First-principles data

interface between indium and zinc oxide (0001̄) by r²SCAN → interfacial energy per unit area (γ_int) 0.26 J m⁻²
Ag₃Sn(021)/tin disulfide (0001) stack by r2SCAN+rVV10 (remark: this method failed a lab check: work of separation) → separation work 0.57 J m⁻²
AlAs0.875P0.125/AlAs0.6875P0.3125 on GaAs(110) by HSE06 + SOC → electron barrier from the first layer into the second layer -0.061 eV, hole barrier from the first layer into the second layer 0.057 eV, calculated band gap E_g of the first layer 1.987 eV, calculated band gap E_g of the second layer 1.983 eV
amorphous hafnium oxide with a largely disordered Mg₃Ba metal gate, interfacial oxygen 4.5 nm⁻² by r2SCAN with HSE06 band edges (remark: a learned potential made the glass; doubtful) → hole Schottky barrier 4.719 eV
TiAlN₂(001) [rock salt (100)]/Ti₃B₄(001) stack by r2SCAN+rVV10 → separation work 1.90 J m⁻², minimum atom–atom distance between film and substrate 2.39 Å, contact potential difference Φ(film) − Φ(substrate) -2.15 eV
interface between Zr₆FeAl₂ and aluminum nitride (0001̄) by r²SCAN → interfacial energy per unit area (γ_int) 1.68 J m⁻²
Cr on AlGaN2(10-10) by r2SCAN with HSE06 band edges (remark: this method failed its lab check) → electron Schottky barrier 1.57 eV, hole Schottky barrier 2.62 eV
lanthanum scandate/lead metastannate heterostructure, coherently strained to (001)-oriented PrScO₃ by a dielectric-dependent hybrid + SOC (remark: this method failed a lab check: barrier for electrons) → electron barrier from the first layer into the second layer -2.479 eV
iron platinum (101)/Pt₃Ge(101) stack by r2SCAN+rVV10 → separation work 3.74 J m⁻², minimum atom–atom distance between film and substrate 2.56 Å, contact potential difference Φ(film) − Φ(substrate) -0.52 eV
vanadium nitride (100)/monoclinic zirconia(110) stack by r2SCAN+rVV10 → minimum atom–atom distance between film and substrate 1.97 Å, interface dipole Δ 0.43 eV
NiSi on diamond(110) by r2SCAN with HSE06 band edges (remark: this method failed its lab check) → electron Schottky barrier 4.39 eV, hole Schottky barrier 0.90 eV
CaHf0.75Ge0.25O3/Sr0.5Pb0.5TiO3 on GdScO3(001) by a dielectric-dependent hybrid + SOC (remark: this method failed a lab check: barrier for electrons) → electron barrier from the first layer into the second layer -2.389 eV